Simulation summary

bixbyite In₂O₃ [Ia3̄, cubic], Zn(In)-Zr(In) associate, charge +1, spin 1/2, on the In site with 6 O at a mean 2.19 Å and the In site with 6 O at a mean 2.19 Å, about C1 symmetry, nucleus: In with 6 O at 2.14 to 2.27 Å, 2.27 Å from the atom with the most spin by r2SCAN on HSE06 geometries -> quadrupole coupling eQVzz/h of ¹¹⁵In 157 MHz, net spin on the atom (in its Voronoi cell) -0.005 electrons